1. fluorine substituting for oxygen in amorphous InGaZnO4 with a low density of 5.24 g/cm³, charge +1, as a fluoride ion, with F bonded to In at 2.11 Å, In at 2.13 Å, Zn at 2.38 Å: r²SCAN (remark: a learned potential made the glass) highest harmonic LVM wavenumber of the defect in a rigid host 446 cm⁻¹, Bader effective charge of that F -0.78 e
2. N2 adsorbate on hydroxylated monoclinic HfO2(-111) with surface densities of 2.3 nm⁻² terminal OH, 2.3 nm⁻² bridging OH and 2.3 nm⁻² H2O, molecular adsorption, coverage 0.76 nm⁻²: r2SCAN+rVV10 length of the shortest adsorbate-to-surface N-Hf bond 2.60 Å, largest-magnitude change in N-N bond length on adsorption (signed) 0.000 Å
3. clean (100)-oriented TiN surface, bis(cyclopentadienyl)ruthenium adsorbed on a full inhibitor layer of aniline (bound by aniline → C6H6N* + ½ H2; 4.5 per nm²), in-plane cell area 1.78 nm², pressure of the gas 10 Pa: transition-state theory on optB88-vdW//r2SCAN+rVV10 (remark: not checked against measurements; its electronic state is in doubt; with estimated vibrations) log10(equilibrium coverage) of the molecularly adsorbed species at 250 °C, as a fraction of sites and with reactions neglected -6.8
4. an extra Al atom in amorphous TiB2, relaxed from the largest voids, mean over sites: RPBE on r2SCAN geometries (remark: the same calculation in r2SCAN missed its lab check; a learned potential made the glass; the glass settled further at some sites; other atoms move most in some hops; single hops understate the barrier to diffusion) smallest single-jump activation barrier 2.07 eV, saddle-point solution energy of the lowest-barrier hop vs. bulk Al 1.99 eV
5. a-InGaZnO (In:Ga:Zn = 2:1:1), O atom (bonded to 3 In and 1 Zn; to 2 In and 1 Zn without the defect; 3.45 Å from the defect) at an O vacancy (charge 0; the missing O was bonded to 1 Ga and 2 Zn; nearest metals Ga at 1.6 Å, Zn at 1.6 Å, Zn at 2.8 Å, Zn at 3.0 Å and Zn at 3.3 Å): HSE06 on r2SCAN geometries (remark: such values missed their lab check; a learned potential made the glass) nuclear quadrupole coupling constant C_Q of ¹⁷O -1.53 MHz
6. bare AlN (11-20) surface, neutral In atom on Al's site, A_cell = 1.07 nm²: r2SCAN+rVV10 (remark: charges from the smooth valence density) Bader charge of the In atom (in the top atomic layer) 1.46 e, Bader charge of the In atom (in the second atomic layer) 1.51 e, Bader charge of the In atom (in the third atomic layer) 1.51 e, Bader charge of the In atom (in the fourth atomic layer) 1.52 e, Bader charge of the In atom (in the fifth atomic layer) 1.52 e
7. the reaction CCHCHCCHCO* → CHCCHCHC* + CO* on Rh(211): harmonic transition-state theory on optB88-vdW//rev-vdW-DF2 (remark: the same calculation in rev-vdW-DF2 missed its lab check on barriers) base-10 logarithm of the forward reaction rate constant in s⁻¹ at 200 °C 7.0, base-10 logarithm of the forward reaction rate constant in s⁻¹ at 300 °C 8.2, base-10 logarithm of the forward reaction rate constant in s⁻¹ at 400 °C 9.0, log10 of the reverse rate constant in s⁻¹ at 300 °C, per site at unit coverages 0.0
8. elementary step CCHCH2CHCCHCH2CO* + O* → CCHCH2CHCCCH2CO* + OH* on Ir(111): r2SCAN+rVV10//rev-vdW-DF2 (remark: the same calculation in rev-vdW-DF2 missed its lab check; the barrier may be too low, as DFT didn't follow the whole path) activation energy Ea (reference: reactants adsorbed separately) 1.51 eV